Computed values

formula	space group	system	theory	remark	result
Ti3W3Al2	R32	(10-10) surface, 10.2 Å film	HSEsol	-	electronic density of states near the Fermi level (within about 0.2 eV) 0.657 states/eV per atom
TiCu2Sb	P4/mmm	neutral Ti vacancy, 32-atom cell	DFT (LDA)	-	electronic density of states near the Fermi level (within about 0.4 eV) 0.536 states/eV per atom
PdF2-type CoF$_2$	-	neutral cobalt vacancy, 24-atom cell	DFT-PBEsol	not the ground state	electronic density of states near the Fermi level (within about 0.4 eV) 0.913 states/eV per atom; spin polarization P close to the Fermi level -96.79 %; total magnetic moment per cell 23 μ_B; largest local spin magnetic moment μ$_{spin}$ 2.777 μ_B
Ba$_2$IrCu	R3m	-	DFT-r2SCAN	-	lattice parameter a 4.390 Å; unit-cell parameter c 25.41 Å
Fe$_3$Ga$_2$Ge$_4$	Cmcm	-	DFT (LDA)	doubtful: the result may owe much to the strain of another method's geometry	largest local spin magnetic moment μ$_{spin}$ 0.527 μ_B
ordered MoSe$_{1.5}$Te$_{0.5}$	P$\bar{6}$m2	bromine at the tellurium position, 1 in 6	DD-r2SCANH	doubtful	total magnetic moment per cell 1 μ_B
IrF$_3$(11$\bar{2}$0) surface	R$\bar{3}$c	9.9 Å film	DFT-HSE06	-	E$_{surf}$ 1.30 J m⁻²
cubic BaSi$_2$	-	strontium at the barium position, 1 in 8	AM05	doubtful: it includes the strain energy of another functional's geometry	substitutional energy 0.07 eV